formula, space group, case, theory, remark, E_vac − E_CBM [eV], expt.
ordered WTe0.75Se1.25, -, 2D sheet, r²SCAN, doubtful, 3.33, -
WSeTe, P63mc, "2D sheet, 1L", HSE03, "doubtful: the step to a band edge, which was taken from another method's bands, may not hold here", 3.17, -
AlBN2, P3m1, "(11-20) surface, 8.6 Å film", rVV10, -, 2.77, -
Bi3SbS2Te4, Cm, "sheet, 2 layers", r²SCAN+D4, doubtful, 4.29, -
GeSe (germanium selenide), -, 2D sheet, MS2, -, 3.31, -
Sc3AlN4, R-3m, "(11-20) surface, 7.7 Å film", PBEsol, -, 3.23, -
Li2VO2F, C2/m, "(110) surface, 7.9 Å film", HSE06, -, 1.97, -
Sn2GeSeTe2(11-20) surface, P3m1, slab thickness = 6.4 Å, PBEsol, -, 4.23, -
Sc3Y2N5(010) surface, Immm, slab thickness = 7.0 Å, PBEsol, -, 3.22, -
wurtzite cadmium telluride(10-10) surface, -, slab thickness = 4.0 Å, PBEsol, -, 3.58, "CdTe (cubic, F-43m): electron affinity 4.28 eV"
SnGeSSe, -, sheet, rev-vdW-DF2, doubtful, 3.51, -
monoclinic GaAlO3, C2/m, "(100) surface, 17.5 Å film", PBE+D3, -, 3.69, -